First-principles data

crystal	symmetry	method	result
scandium tin nitride Sc10Sn4N3	I4/mmm, no. 139	r²SCAN	number of electrons in occupied 3d states per Sc atom 1.8; EF-referenced center of mass of the occupied Sc 3d partial DOS -2.54 eV; number of electrons in occupied 5s states per Sn atom 1.4; EF-referenced center of mass of the occupied Sn 5s partial DOS -8.22 eV; number of electrons in occupied 5p states per Sn atom 3.4; EF-referenced center of mass of the occupied Sn 5p partial DOS -2.76 eV
YRu2Zn2C	P4/mmm	r²SCAN	principal EFG component Vzz at the Y site -4.10 ×10²¹ V/m²; η of the EFG at Y 0.00; principal EFG component Vzz at the Ru site 9.46 ×10²¹ V/m²; η of the EFG at Ru 0.43; magnitude of e²qQ/h at the Ru site 105 MHz; highest pure quadrupole resonance frequency of ruthenium 30.5 MHz
Sc2MnZn intermetallic	P4/mmm, no. 123	r²SCAN	formation energy -0.22 eV atom⁻¹
PaH2Te	Pmmn, no. 59	r²SCAN	450 nm reflectance 44 %; 550 nm reflectance 40 %; 633 nm reflectance 37 %; 650 nm reflectance 36 %
praseodymium platinum silicide Pr2Pt3Si5	Ibam, no. 72	r²SCAN	average interband dielectric loss factor ε″ over the 800–2500 nm band 32
Zr2FeGa8 intermetallic	P4/mmm, no. 123	r²SCAN	mean Bader basin volume V_Bader of Zr 14.8 Å^3; mean Bader basin volume V_Bader of Fe 13.1 Å^3; mean Bader basin volume V_Bader of Ga 17.3 Å^3
hexagonal close-packed elemental lead	-	r²SCAN	density of states at the Fermi level 0.52 per eV per atom
SrCo(PO4)2	C2/m, no. 12	r2SCAN+U	Néel temperature 11 K; T_ord (mean field) 31 K; TCW -54 K